DFT results

Formula & Space group & Theory & Remark & Formation energy [eV per atom] \\
\hline
cubic Au1 Ni2 Sn1 & Fm-3m, cubic & MACE-MPA-0 (machine-learned potential) & - & -0.11 \\
VMo2W3 & P4/mmm & MACE-MPA-0 (machine-learned potential) & - & -0.06 \\
tetragonal Al1 V5 & P4/mmm, tetragonal & LAK & doubtful: it includes the strain energy of another functional's geometry & -0.11 \\
rhombohedral As2 Ga1 Sb1 & R-3m, rhombohedral & r²SCAN & - & 0.01 \\
Ta3WNi2 & Fmm2 & HSE & - & -0.12 \\
cubic Ga1 Zr3 & Pm-3n, cubic & MACE-MPA-0 (machine-learned potential) & - & -0.33 \\
tetragonal Al4 Au1 Ga2 La1 & P4/mmm, tetragonal & HSE & - & -0.54 \\
CdZn3Se3Te & Pmm2 & GGA-PBEsol & - & -0.56 \\